monoclinic HfZrSi₂ (P2₁/m), (010) surface plane, 5.7 Å slab by DFT-PBE => E_vac − E_F 3.77 eV